When one Cl2 molecule in amorphous SiO2 (at one cell's lowest site, centred 3.34 Å from the nearest atom of the undisturbed glass, closest contact Cl to O 2.79 Å, at rest) is calculated with r²SCAN+rVV10 (remark: a learned potential made the glass), the q$_{Bader}$(molecule) is -0.01 e, the length of the intramolecular bond (r$_{intra}$) is 1.990 Å, the maximum atomic displacement of the glass is 0.02 Å and the glass deformation energy E$_{def}$ is 0.01 eV.